PBEsol predicts that Ga2AlAsSe3 [Cm] has a harmonic mean of the directional hole effective masses of 0.677 m₀, a G_Hill of 25.24 GPa, a VRH Young's modulus of 62.77 GPa, a VRH Poisson's ratio of 0.243 and a polycrystalline longitudinal sound velocity of 3.970 km/s. r2SCAN+D3(BJ) predicts that a 2D slab of ordered InTe0.5Se0.5 [No. 164] (2 ML) has a harmonic mean of the directional hole effective masses of 1.693 m₀. PBEsol+SOC predicts that Mn2HfWO8 [No. 65] (remark: not the ground state; doubtful: the gap is so narrow that the bands may be inverted) has a harmonic mean of the directional hole effective masses of 0.651 m₀. r2SCAN predicts that Ag2Ga2SeTe3 [C2] has a harmonic mean of the directional hole effective masses of 0.178 m₀, a G_Hill of 17.88 GPa, a VRH Young's modulus of 47.82 GPa, a VRH Poisson's ratio of 0.337, a polycrystalline longitudinal sound velocity of 3.537 km/s and a speed of sound (shear waves, polycrystal) of 1.753 km/s. r2SCAN gives K4SrCd3Bi4 [I-42m] (remark: doubtful) a harmonic mean of the directional hole effective masses of 0.153 m₀. r2SCAN+D3(BJ) predicts that a 2D slab of HgGaTeI [No. 156] (1L) (remark: doubtful) has a harmonic mean of the directional hole effective masses of 0.550 m₀. EV93 gives FrCsTeCl6 [No. 216] a harmonic mean of the directional hole effective masses of 3.044 m₀. TM gives Cs2K2HgSb2 [No. 166] a harmonic mean of the directional hole effective masses of 1.273 m₀. PBEsol predicts that In6P5As [No. 5] has a harmonic mean of the directional hole effective masses of 0.084 m₀, a G_Hill of 31.31 GPa, a VRH Young's modulus of 80.93 GPa, a VRH Poisson's ratio of 0.292 and a calculated Vickers hardness (empirical relation) of 4.728 GPa. mTASK gives Ag2SiTe3 [Cmc21] a harmonic mean of the directional hole effective masses of 0.529 m₀. PBEsol gives Fr2MgSe2 [No. 72] a harmonic mean of the directional hole effective masses of 1.214 m₀. r2SCAN+D3(BJ) predicts that Sc2AlN3 [P21/m] has a harmonic mean of the directional hole effective masses of 0.436 m₀. PBEsol predicts that Cs2K2ZnBiSb [R3m] has a harmonic mean of the directional hole effective masses of 1.266 m₀, a G_Hill of 5.74 GPa, a VRH Young's modulus of 14.69 GPa, a Γ-point frequency of the computational cell's topmost phonon branch of 263.2 1/cm, a ΔE_mix vs. R-3m Cs2K2ZnSb2 and R-3m Cs2K2ZnBi2 of 0.740 meV per atom and a VRH Poisson's ratio of 0.279. mTASK gives Cs2IBr3F2 [No. 107] (remark: doubtful) a harmonic mean of the directional hole effective masses of 2.526 m₀. rVV10 predicts that a 2D slab of AlAsSiS [No. 156] (1L) has a harmonic mean of the directional hole effective masses of 0.173 m₀. r2SCAN+D4 gives NaAgF2 [No. 12] (remark: doubtful) a harmonic mean of the directional hole effective masses of 1.420 m₀.